Calculated properties

tetragonal scheelite NbLuO4 / SCAN / mean electron mass 2.13 electron masses
FeLa3O6 (Cmc2_1), ISPIN = 1 / WC (remark: doubtful: it includes the strain energy of another functional's geometry) / energy relative to the ferromagnetic start 1860 meV per Fe atom
TaTiScO6 (P-31c) / HSE (remark: doubtful: it includes the strain energy of another functional's geometry) / energy of formation -3.28 eV per atom
Hf3ZrIn2C2 (P-3m1), P-3m1 order with 17% unlike pairs / PET-OMat-S (machine-learned potential) / shear modulus (Hill average) 80.53 GPa / Young's modulus (Hill average) 197.9 GPa / highest zone-centre vibration of the computed cell 589.4 cm⁻¹ / energy relative to the P3m1 order 0.070 meV/atom / Poisson's ratio (Hill average) 0.229 / longitudinal speed of sound in a polycrystal 4.742 km/s